isolated slab with 7 metal-atom layers built from bulk Fm-3m HfO2 in the (110) orientation, bare, held to its symmetry
functional: r2SCAN+rVV10
remark: not checked against measurements; keeps its phase only while its symmetry is held; the k-mesh can miss a band edge
electron affinity (from the bulk band edge, mean of both faces): 1.31 eV

t-ZrO2 (101) slab in vacuum (P42/nmc, 8 cation layers), indexed on a 3.6 × 3.6 × 5.2 Å cell, bare
functional: one-shot HSE06 on r2SCAN+rVV10 orbitals and geometries
remark: not checked against measurements; the k-mesh can miss a band edge
electron affinity (from the bulk band edge, mean of both faces): 2.48 eV

a free-standing (100) film of 6 cation layers cut from polar orthorhombic (Pca21) Hf0.5Zr0.5O2, polar axis c, Hf and Zr in alternate planes, with 2 HF taken up on each face per 26 Å² cell
functional: r2SCAN+rVV10
remark: not checked against measurements; sensitive to the arrangement of H; the k-mesh can miss a band edge
electron affinity (from the bulk band edge, polarization's positive face): 3.02 eV
electron affinity (from the bulk band edge, polarization's negative face): 3.20 eV